Simulation summary

amorphous InGaZnO4, hydroxyl's O at interstitial H (charge +1)
functional: r²SCAN ΔSCF
remark: a learned potential made the glass; without the cell's charged background, about 0.2 eV higher per unit of positive charge; some sites aren't minima in HSE06; some sites include a lasting rearrangement of the glass
O 1s core-level binding energy shift relative to the O average in the defect-free film, averaged over the 12 sites bonded to 1 In and 2 Zn: 1.41 eV

gaseous AlPhCl, name: chloro(phenyl)aluminium
functional: binary-encounter-Bethe (BEB) theory on Hartree-Fock orbitals with an ωB97M-V threshold
remark: this method missed its lab check
peak electron-impact TICS: 18.5 Å²

monoclinic ZrO2 (space group P21/c), Pb on Zr's site, net spin 1 μB at charge -1 and 0 μB at charge -2
functional: DD-r²SCAN
remark: one charge is never the lowest (negative U); such values missed their lab check
PL band width W(0 K) for electron capture by the -1 state: 0.59 eV

hydroxylated monoclinic HfO2(-111) surface (2.3 terminal OH/nm², 2.3 bridging OH/nm²), surface O atom (bonded to Hf, and to Ta of the adsorbate; accepting an H bond from O; level with the adsorbate-free surface's top heavy atom) beside the adsorbed product of the step O-Ta(NtBu)(NEt2)2* + H2O → O-Ta(NtBu)(NEt2)(OH)* + HNEt2 (earlier: Ta(NtBu)(NEt2)3 binds at O-H and loses NEt2 as HNEt2), 0.76 nm⁻² coverage
functional: r²SCAN on r²SCAN+rVV10 geometries
remark: the product may have lower forms
ground-state q_Bader(O): -1.19 e
Bader atomic charge q(O) in the core-hole final state, hole charge counted: -0.73 e

additional C atom in a-Ta4N5, in one cell, at the highest saddle of the easiest endless path, with nearby atoms N 1.44, Ta 2.03, Ta 2.16, Ta 2.26, Ta 2.44 Å away, without zero-point energy
functional: PBEsol on rescaled r²SCAN geometries
remark: not checked against measurements; a cell of the glass isn't fully settled; the settled glass's own saddles weren't calculated, which makes the barrier unsure; a most stable site has a host atom moved to another place, and a lower one may have been missed; an unconverged hop may be higher; for H in metallic glasses such barriers are mostly above the measured ones; a learned potential made the glass
activation barrier for diffusion: 3.25 eV

amorphous Ga2O3, Ga atom (bonded to 4 O and 1 H; to 5 O without the defect; 1.92 Å from the defect) at an O vacancy holding one H (charge +1; as H on metal; the missing O was bonded to 3 Ga; nearest metals Ga at 1.9 Å, Ga at 2.0 Å, Ga at 2.4 Å, Ga at 2.8 Å and Ga at 3.6 Å)
functional: LAK on r²SCAN geometries
remark: such values missed their lab check; a learned potential made the glass
⁷¹Ga QCC (C_Q): 22.2 MHz

amorphous phase of In-Ga-Zn-O with 5:1:6 cation stoichiometry, O atom (bonded to 2 In and 1 Zn; 3.68 Å from the defect) at an O vacancy holding one H (charge +1; as H on metal; the missing O was bonded to 3 In and 1 Zn; nearest metals Zn at 2.0 Å, In at 2.3 Å, In at 2.4 Å, In at 2.8 Å and In at 2.8 Å)
functional: r2SCAN
remark: not checked against measurements; a learned potential made the glass; without the cell's charged background, about 0.2 eV higher per unit of positive charge; with the core hole its sign may differ
O 1s BE shift (initial state only) vs. mean O BE of the defect-free film: -0.32 eV
change in the atom's initial-state O 1s binding energy on introducing the defect: 0.09 eV

amorphous SiO2 with 2.1 OSiMe3 and 2.1 OH per nm², etch step (*O)3Si(OSi(CH3)3) + HF(g) → (*O)2SiF(OSi(CH3)3) + *OH (HF breaking the Si-O back bond), at the Si that starts bonded to O at 1.59, O at 1.61, O at 1.65 and O at 1.65 Å, whose 1.65 Å bond breaks, 1.45 nm² cell
functional: r²SCAN+rVV10
remark: one patch of a glass that a learned potential made; one site of one small amorphous model
Si-F distance at the transition state (a bond that the reaction forms): 1.96 Å
O-H distance at the transition state (a bond that the reaction forms): 1.07 Å
fluorine–hydrogen separation in the transition state for the bond that breaks: 1.33 Å
silicon–oxygen separation in the transition state for the bond that breaks: 1.86 Å
lower-bound value of the transition structure's imaginary frequency: 415 cm-1

adsorbate-free Cu(110) surface, ordered monolayer of the thiol C10H5F17S (R-SH → RS* + ½ H2, R = 1H,1H,2H,2H-perfluorodecyl), packing density 3.72 molecules/nm², 2 per supercell
functional: BEEF-vdW on rev-vdW-DF2 geometries
remark: not checked against measurements
work function Φ of the uncoated substrate: 4.66 eV

gallium antimonide (GaSb), gold interstitial, Δμ_i = 0 for all elements, relative to the elemental phases
functional: HSE06
remark: an unsure finite-size correction; a lower state may be missing; not checked against measurements
formation energy (E_F = E_g/2): 1.79 eV
most stable charge state with the Fermi level at midgap: 1 e
ΔE_f(q = +1) with the Fermi energy at the VBM: 1.35 eV
ΔE_f(q = 0) with the Fermi energy at the VBM: 2.19 eV

Y2O3(111) (bixbyite), fluorinated with 9.3 F atoms per nm², etch step *YF3 + HF(g) → *YF3-F + H (on 1 O), where F is shared with Y (HF splitting its H-F bond), simulation box with 1.94 nm² in-plane area
functional: r²SCAN+rVV10
remark: the surface has many forms, and lower ones may exist; charges from the smooth valence density
combined Bader charge at the saddle point of the atoms originally in the gas phase: -0.06 e
summed Bader partial charge of the atoms supplied by the gas (after reaction, before product desorption): -0.15 e

indium zinc oxide (amorphous, 1 In per 3 Zn), O atom (neighbours Zn at 1.91 Å (which has 3 O), Zn at 1.98 Å (4 O), Zn at 2.10 Å (4 O), In at 2.36 Å (5 O); 2.61 Å from the defect) at an O vacancy (charge 0; the missing O was bonded to 2 In and 2 Zn; nearest metals Zn at 1.8 Å, In at 2.2 Å, In at 2.2 Å, Zn at 2.4 Å and Zn at 3.1 Å)
functional: LAK with a full core hole on r²SCAN geometries
remark: such values missed their lab check; a learned potential made the glass; it may ionize in a larger cell
O K-edge absorption onset shift relative to the same atom without the defect: -0.33 eV
O K-edge absorption centroid shift relative to the same atom without the defect: -0.02 eV

SiMe3(OMe) adsorbed on Si(111), with one H on each top Si atom, undissociated, 0.87 molecules/nm²
functional: r²SCAN+rVV10
Bader charge on the adsorbate (net, positive for electron loss): -0.02 e
shift in the local vacuum level above the surface upon adsorption: -0.26 eV

alpha-Al2O3 (space group R-3c), C on Al's site next to C on Al's site, charge +3, spin 1/2, about C1 symmetry, nucleus: C with 3 O at 1.27 to 1.31 Å, part of the defect, 4.17 Å from the atom with the most spin
functional: PBEsol on HSE06 geometries
isotropic ¹³C hyperfine coupling constant: -0.05 MHz
anisotropic ¹³C HFC A_aniso (A∥ = A_iso + 2A_aniso): 0.18 MHz
local spin population from Voronoi analysis: 0.000 electrons

single Co adatom on NH-covered TiN(111) (θ_NH = 1 ML, occupying the next N layer's sites)
functional: RPBE
remark: the same calculation in r2SCAN+rVV10 missed its lab check on metal adatoms; the adatom is metastable, as it's lower once it enters or rearranges the surface; it has partly or wholly broken a bond of the surface; an idealized termination
adsorption energy referenced to the isolated gas-phase atom (negative if bound): -2.441 eV

amorphous phase of In-Ga-Zn-O with 1:1:2 cation stoichiometry, Zn atom (bonded to 4 O; 3.02 Å from the defect) at two interstitial H from a split H2 (charge 0; as one H on metal and a hydroxyl; the metals nearest to either H are Zn at 1.6 Å, Zn at 2.5 Å, In at 2.6 Å, In at 2.6 Å and In at 2.8 Å)
functional: r2SCAN
remark: such values missed their lab check; a learned potential made the glass
⁶⁷Zn quadrupolar coupling constant C_Q: -25.2 MHz
asymmetry parameter of the nuclear quadrupole interaction: 0.59

N-covered Mo(211) at a coverage of 2.1 N atoms/nm², starting from the clean surface, reaction NH3(g) → N(surface) + 3/2 H2(g), periodic surface cell, 0.97 nm² in area
functional: RPBE//r²SCAN+rVV10
remark: r2SCAN+rVV10 missed its lab check; its electronic state is in doubt; r2SCAN+rVV10's magnetism here may be an artefact
mean energy change of the reaction on going from zero to this coverage: -0.30 eV

non-crystalline HfO2 layer over a non-crystalline InGaZnO4 underlayer, Hf atom (bonded to 6 O at 2.00 to 2.37 Å; 2.3 Å from the defect's centre; 3.6 Å into the amorphous HfO2 from the interface) at an O vacancy with added 2 H (charge +4; 5.3 Å into the amorphous HfO2 from the interface) in a stack
functional: PBEsol ΔSCF on HSE06 geometries
remark: atoms' shifts narrowly missed their lab check; one small model of the interface; includes a wider rearrangement of the stack; the passivant doesn't stay bonded at the defect; the frozen core made Hf's shifts 21% too large in test molecules
defect-induced shift in the Hf 4f binding energy of the same atom: 0.32 eV
initial-state contribution to the Hf 4f core-level shift relative to the same atom without the defect: 0.23 eV
screening part of the defect-induced Hf 4f core-level shift (same atom, with vs. without the defect): 0.09 eV

hcp-Ru STGB (11-24)[1-100] with Ni solute, Ru substitutional site, 2.6 Å off the boundary plane, 1 solute/0.65 nm²
functional: r2SCAN
remark: this method missed its lab check
E_seg vs. substitutional solute in bulk Ru (E_seg < 0: segregation favored): -0.05 eV

ligand-exchange channel of the gas-phase IrCl3 + SiH3N(CH3)2 reaction leading to Ir(N(CH3)2)Cl2 + SiH3Cl
functional: ωB97X-D3(BJ)
distance between the Ir and Cl atoms of the reacting bond in the first reactant: 2.18 Å
Mayer bond order of the reacting Ir-Cl bond in the first reactant: 1.14
Ir Hirshfeld charge (first reactant): 0.28 e
Si–N interatomic distance for the bond undergoing reaction in the second reactant: 1.72 Å
Mayer bond order (MBO) of the reactive Si–N bond in the second reactant: 1.11
Si Hirshfeld charge (reactant 2): 0.34 e

hexagonal gallium nitride (GaN) (space group P63mc), primary knock-on gallium atom, wurtzite lattice, 4 N nearest neighbours, simulation cell of 192 atoms at 0 K, initial velocity at roughly 3° to [000-1] and 69° to the direction towards a bonded neighbour, along a line passing 0.2 Å from the N atom 3.2 Å in front
functional: r²SCAN molecular dynamics
remark: not checked against measurements
E_stored (relaxed defects, E_PKA = 51.4 eV): 6.51 eV

tetragonal ditantalum silicide (Ta2Si) (space group I4/mcm), freestanding 0.64-nm-diameter nanowire oriented along the [001] direction, 10-atom Ta6Si4 repeat unit
functional: RPBE on rescaled r²SCAN geometries
remark: functionals differ widely on its moments
max. site magnetic moment: 0.09 μ_B
minimum local magnetic moment (negative if antiparallel to the largest): -0.09 μ_B
sum of local magnetic moments per 10-atom cell: 0.00 μ_B

4H-silicon carbide, gold incorporated on the silicon sublattice, at the h site of the Si sublattice in 4H, -1 charge state, total spin 1, near-Cs symmetry
functional: DD-PBE0 on HSE06 geometries
remark: the ground state is unsure
summed spin population Σρ(Au): 0.45 electrons
summed spin population Σρ(C): 1.35 electrons
summed spin population Σρ(Si): 0.20 electrons

atomic H adsorbed on Si-terminated IrSi(011) (axes b < a < c) precovered with 5.1 OH per nm², 1.57 nm² cell
functional: rev-vdW-DF2
nearest surface Ir distance from adsorbate H: 1.60 Å